{"formula": "wurtzite Al0.83Sc0.17N with charge-compensating vacancies on 4.17% of cation sites and 4.17% of N sites", "case": "fully relaxed, single Al38Sc8N46 SQS, single domain", "xc": "r2SCAN+rVV10", "clamped-ion piezoelectric constant e33 [C/m2]": -0.35, "ion-relaxation contribution to e33 [C/m2]": 2.50, "elastic constant C33 without internal-strain relaxation [GPa]": 368}
{"formula": "Sr-Zr co-doped wurtzite GaN with 25% Sr and 25% Zr on the cation sites", "case": "fully relaxed, single Ga24Sr12Zr12N48 SQS, single domain", "xc": "r2SCAN+rVV10", "clamped-ion piezoelectric constant e33 [C/m2]": -0.72, "ion-relaxation contribution to e33 [C/m2]": 2.33, "elastic constant C33 without internal-strain relaxation [GPa]": 294}
{"formula": "wurtzite AlN with Hf on 8.33% of the cation sites and C on 8.33% of the anion sites", "case": "stress-free, one quasi-random Al44Hf4C4N44 cell, single domain", "xc": "r2SCAN+rVV10", "clamped-ion piezoelectric constant e33 [C/m2]": -0.38, "ion-relaxation contribution to e33 [C/m2]": 2.55, "elastic constant C33 without internal-strain relaxation [GPa]": 444}
{"formula": "wurtzite Al0.75Sc0.25N doped with 8.33% B on the cation sites", "case": "(0001) film, εxx = εyy = -2%, single SQS cell (Al32Sc12B4N48), single ferroelectric domain", "xc": "r2SCAN+rVV10", "clamped-ion piezoelectric constant e33 [C/m2]": -0.64, "ion-relaxation contribution to e33 [C/m2]": 2.35, "elastic constant C33 without internal-strain relaxation [GPa]": 445}